Bi4GeO7Te in Pmc21, (100) surface
functional: r2SCAN
ionisation energy: 5.28 eV

wurtzite InSb, (10-10) face
functional: r2SCAN
ionisation energy: 4.73 eV
lab value: InSb (F-43m): ionisation energy = 4.77 eV

ZnAs2 in #92, (001) face
functional: r²SCAN+rVV10
ionisation energy: 4.92 eV

CoSbTe in #198, (100) face, nonmagnetic calculation
functional: r2SCAN
ionisation energy: 4.84 eV

ZnS in #205, (111) face
functional: r2SCAN
ionisation energy: 6.57 eV
lab value: ZnS (phase not stated): ionisation energy = 7.5 eV (photothreshold)

Sc2CdO4 in #63, (130) face
functional: r2SCAN
ionisation energy: 5.38 eV

Mg6Sr3Si5 in #176, (11-20) face
functional: r2SCAN
ionisation energy: 2.46 eV

InSb3O6 in P21, (001) surface
functional: r²SCAN+rVV10
ionisation energy: 5.81 eV

BiIn2Te4 in I4/m, (121) surface
functional: r²SCAN+rVV10
ionisation energy: 4.61 eV

SnTl2TeS2 in #63, (010) face
functional: r²SCAN+rVV10
ionisation energy: 5.43 eV

NaGa3N3H in Cmc21, (010) surface
functional: r2SCAN
ionisation energy: 2.37 eV

BaRbSb in #194, (0001) face
functional: r2SCAN
ionisation energy: 2.60 eV